Simulation summary

Within ωB97X-D3(BJ), gaseous MgH2 (name: magnesium dihydride) is found to have a Mg-H distance (center to ligand) of 1.703 Å and a H-Mg-H angle of 180 degrees.